Calculations on the reaction O-H* + Mo(NtBu)2(NMe2)2 → O-Mo(NtBu)(NHtBu)(NMe2)2* (Mo(NtBu)2(NMe2)2 = bis(tert-butylimido)bis(dimethylamido)molybdenum) on amorphous MoO₃ with an OH density of 4.1 nm⁻², as a model of native Mo oxide (1.46 nm² supercell) with HSE06-D3(BJ)//r2SCAN+rVV10 (remark: not checked against measurements; one patch of a glass that a learned potential made) yield a ΔEr for forming the adsorbed products from the non-interacting reactants of -1.96 eV.
With RPBE//rev-vdW-DF2, we obtain for the dissociation of adsorbed CH₂CHC into adsorbed CHCHC and H on Ru(0001) (remark: not checked against measurements) an energy of reaction with all species adsorbed separately of -0.17 eV.
Calculations on the etch step Cl2(g) → 2 Cl (each on 3 Ag) (Cl2 breaking its Cl-Cl bond) on bare silver (111) facet (1.15 nm² surface cell) with RPBE//r2SCAN+rVV10 (remark: not checked against measurements) yield a product energy with respect to the separated reactants of -2.50 eV.
Calculations on TaH₂* dissociation to TaH* + H* over ε-TaN(10-11) with N termination with RPBE//rev-vdW-DF2 (remark: this method puts whole depositions too far uphill) yield an energy of reaction with all species adsorbed separately of 0.08 eV.
With RPBE//rev-vdW-DF2, we obtain for the reaction Ti(CH3CH(CH3)O)2* → Ti(CH3CH(CH3)O)* + CH3CH(CH3)O* on Al-terminated Al3Ti(110) (remark: this method puts whole depositions too far uphill) an energy of reaction with all species adsorbed separately of 0.40 eV.
Calculations on the reaction O-H* + Hf(OiPr)4 → O-Hf(OiPr)3* + iPrOH (Hf(OiPr)4 = tetraisopropoxohafnium) on SiOCH model surface of methylated a-SiO₂ (2.8 Si-CH₃/nm², 1.4 OH/nm²) (1.45 nm² supercell) with HSE06-D3(BJ)//r2SCAN+rVV10 (remark: not checked against measurements; one patch of a glass that a learned potential made; the slab may have a lower form) yield a ΔEr for forming the adsorbed products from the non-interacting reactants of -1.85 eV, an overall energy change of reaction from isolated reactants to isolated products of -0.95 eV and an energy of desorption of the volatile product of 0.90 eV.
With r2SCAN+rVV10, we obtain for the reaction [C5H7O2]* + MoOCl4 → Cl* + [C5H7O2]MoOCl3* at a full inhibitor layer of acetylacetone (enol) (bound by Hacac → C5H7O2* + ½ H2; 2.7 per nm²) on bare W(110) (1.48 nm² cell) (remark: not checked against measurements; other bonds change too) a ΔEr for forming the adsorbed products from the non-interacting reactants of -1.58 eV.
Calculations on the reaction SiN(CH3)2* → N(CH3)2* + Si* on Si-terminated MnP-type RhSi(011) (axes b < a < c) with r2SCAN+rVV10//rev-vdW-DF2 (remark: not checked against measurements) yield an energy of reaction with all species adsorbed separately of -0.11 eV.
Calculations on Al(C₂H₅)₃F* + IrF₅* -> Al(C₂H₅)₂F* + Ir(C₂H₅)F₅* on Al/Ir-terminated IrAl (110) with r2SCAN+rVV10//rev-vdW-DF2 (remark: this method puts whole depositions too far uphill; a bond is so stretched that an adsorbate may be little more than its pieces) yield an energy of reaction with all species adsorbed separately of 0.28 eV.
Calculations on the reaction Ru(EtCp)2 → C14H17Ru* + H* (by C-H scission; Ru(EtCp)2 = bis(ethylcyclopentadienyl)ruthenium) at a full inhibitor layer of trichloro(propyl)silane (bound by Si(nPr)Cl3 → SiC3H7Cl2* + Cl*; 2.0 per nm²), less one molecule per cell, on clean (111) surface of copper (1.48 nm² supercell) with optB88-vdW//r2SCAN+rVV10 (remark: not checked against measurements; the inhibitors move aside, over an unknown barrier) yield a ΔEr for forming the adsorbed products from the non-interacting reactants of -0.92 eV.
Calculations on the elementary step CH₂CHCO* + O* → CHCHCO* + OH* on Rh(111) with r2SCAN+rVV10//rev-vdW-DF2 (remark: not checked against measurements; the slab's lower magnetic state isn't used) yield an energy of reaction with all species adsorbed separately of 0.15 eV.
With r2SCAN+rVV10//rev-vdW-DF2, we obtain for the elementary step AlH₂Cl* → AlH₂* + Cl* at the Al/Co-terminated (110) surface of CoAl (remark: this method puts whole depositions too far uphill; the slab's lower magnetic state isn't used) an energy of reaction with all species adsorbed separately of 0.54 eV.
With r2SCAN+rVV10, we obtain for the reaction Si-O + HCl → Si-Cl + H-O of one molecule with one Si-O bond in Si₃₆F₈O₆₈ model of FSG (SiOF) containing 7 atom % F (at one 1.59 Å bond picked as typical, with the attacked Si bonded to 1 F and 3 O, and the leaving O to 2 Si at an angle of 153° to the bond) (remark: this method missed its lab check on reaction energies; the glass is a bond-switching model; the attacked bond doesn't fully break) a ΔEr with respect to the isolated gas molecule and the empty glass host (exothermic if < 0) of 1.08 eV.
With r2SCAN+rVV10, we obtain for the reaction Si-C + NH3 → Si-NH2 + H-C of one molecule with one Si-C bond in amorphous SiOCN network in which 11% of the atoms are hydrogen (simulation cell Si₄₀O₄₀N₁₈C₁₀H₁₄) (lowest obtained in a survey of bonds of the same type) (remark: this method missed its lab check on reaction energies; the glass is a bond-switching model) a ΔEr with respect to the isolated gas molecule and the empty glass host (exothermic if < 0) of -2.58 eV.
Calculations on the reaction SiHCl(g) → SiHCl* (addition to dangling bonds; the Si atom bridges the two sites) at an atom of a step's edge and a top atom bonded to it (bare C and bare Si) on otherwise H-covered 4H-SiC(0001) with bilayer steps (2.62 nm² cell) with HSE06-D3(BJ)//r2SCAN+rVV10 (remark: not checked against measurements) yield an E_rxn (product vs. separated reactants) of -3.30 eV.
With rev-vdW-DF2, we obtain for the elementary step SiClOCH₃* + * → CH₃O* + SiCl* on Si-terminated NbSi₂(10-12) (remark: not checked against measurements) an energy of reaction with all species adsorbed separately of -0.59 eV.
With rev-vdW-DF2//r2SCAN+rVV10, we obtain for the etch step (*Si)SiF3 + F2(g) → *SiF + SiF4(g) (F2 breaking the last Si-Si back bond; once the site has reacted with 2 HF) on (2×1) Si(100) with H on every dimer atom, one each (1.18 nm² surface cell) (remark: not checked against measurements) a ΔEr from isolated reactants to desorbed products of -7.66 eV.
Calculations on the elementary step MoCl₅* + Al* → MoCl₄* + AlCl* on Mo(111) with optB88-vdW//rev-vdW-DF2 (remark: this method puts whole depositions too far uphill) yield an energy of reaction with all species adsorbed separately of -0.40 eV.
With rev-vdW-DF2, we obtain for scission of chemisorbed SiFI₃ into adsorbed SiFI₂ and adsorbed I on CsCl-type RuSi(110) with Ru/Si termination (remark: not checked against measurements) an energy of reaction with all species adsorbed separately of -2.05 eV.
With optB88-vdW//rev-vdW-DF2, we obtain for the reaction SiBr4* → SiBr3* + Br* on Si-terminated ZrSi2(021) (axes c < a < b) (remark: not checked against measurements) an energy of reaction with all species adsorbed separately of -1.81 eV.
Calculations on the reaction CH2NC* → CH2* + CN* on Si-terminated CoSi2(111) with r2SCAN+rVV10//rev-vdW-DF2 (remark: not checked against measurements) yield an energy of reaction with all species adsorbed separately of -0.34 eV.
Calculations on SiO(a) → O(a) + Si(a) on the TaSi₂(10-12) surface terminated by Si with rev-vdW-DF2 (remark: not checked against measurements; the surface itself rearranges) yield an energy of reaction with all species adsorbed separately of -0.45 eV.
With rev-vdW-DF2, we obtain for on Ir(111), the step Ir(cyclo-C(CH₂)CHCHCHCH)(a) → Ir(a) + cyclo-C(CH₂)CHCHCHCH(a) (remark: this method puts whole depositions too far uphill) an energy of reaction with all species adsorbed separately of 0.07 eV.
Calculations on Hf(HCl)(NH₂)Cl₃* formation from Hf(NH₃)Cl₄* on Hf/N-terminated HfN(100) with optB88-vdW//rev-vdW-DF2 (remark: this method puts whole depositions too far uphill; the program warned about an electronic state) yield an energy of reaction with all species adsorbed separately of 1.56 eV.